First-principles data

cyclo[C(CHCH)CCHCHCH] adsorbed on Ir(211) by rev-vdW-DF2 (remark: this method missed its lab check) => formation energy relative to CH4(g) and H2(g) 5.85 eV
interstitial O in amorphous InGaZnO4, at a site where it rests at charge 0 as a peroxide ion, with O bonded to Ga at 1.91 Å, Ga at 2.08 Å, and O bonded to Zn at 2.00 Å, In at 2.17 Å, Fermi level at the conduction band minimum, against ½O2 by HSE06 (relaxed in HSE06) (remark: a learned potential made the glass; not checked against measurements, and a related check on crystals missed; one site in one model; includes a lasting rearrangement of the glass) => formation energy in charge state -2 -1.04 eV
Ru(cyclo[CCHCHCHCHCH])(chd) adsorbed on Ru(0001) precovered with 7.5 CO per nm², 1.59 nm² cell, chd: 1,3-cyclohexadiene by rev-vdW-DF2 (remark: this method missed its lab check on clean surfaces) => formation energy E_f with respect to solid ruthenium and gaseous CH4 and H2 10.70 eV, adsorption energy difference from the bare surface (positive if weaker) 0.55 eV
boron adatom on the (110) face of IrAl with both aluminum and iridium in the terminating layer by rev-vdW-DF2 (remark: this method missed its lab check) => formation energy relative to BH3(g) and H2(g) -1.00 eV
rhodium adatom on the (110) face of fcc rhodium, in a larger supercell of 160 lattice sites, no surface reconstruction by RPBE (remark: not checked against measurements) => formation energy with respect to the bulk 0.54 eV
MoO(C2H4)Cl3 adsorbed on Mo(110) by rev-vdW-DF2 (remark: this method missed its lab check; some starts fell apart, so it may be short-lived) => formation energy w.r.t. Mo(s) + CH4(g) + HCl(g) + H2O(g) + H2(g) -4.37 eV
nitrogen substituting for oxygen in amorphous gallium zinc oxide with Ga:Zn = 1:2, at an O site with original bond lengths of 1.86 and 1.87 Å (Ga–O) and 2.00 Å (Zn–O), E_F at the CBM, relative to ½N2 and ½O2 by HSE06 (relaxed in HSE06) (remark: a learned potential made the glass; not checked against measurements, and a related check on crystals missed; one site in one model) => formation energy in charge state +1 5.64 eV, formation energy in charge state 0 4.50 eV, formation energy in charge state -1 3.22 eV
CH2 on Al/Ni-terminated NiAl(110) with 8.5 preadsorbed CH3 per nm², cell cross-section 0.94 nm^2 by rev-vdW-DF2 (remark: this method missed its lab check on clean surfaces; the layer rearranges into a higher form than its reference, and a lower one may exist) => formation energy relative to CH4(g) and H2(g) 2.08 eV, adsorption energy difference from the bare surface (positive if weaker) 0.60 eV